Computed values

r2SCAN+rVV10 run on stannite CdCu2SiTe4 finished: u_rms of Te along c at 298 K = 0.107 Å, rms displacement of Te perpendicular to c at 298 K = 0.107 Å
r2SCAN meta-GGA run on RbClO3 (R3m) finished: u_rms of Rb along c at 298 K = 0.176 Å, rms displacement of Rb perpendicular to c at 298 K = 0.147 Å, u_rms of Cl along c at 298 K = 0.128 Å, rms displacement of Cl perpendicular to c at 298 K = 0.132 Å, u_rms of O along c at 298 K = 0.187 Å, rms displacement of O perpendicular to c at 298 K = 0.163 Å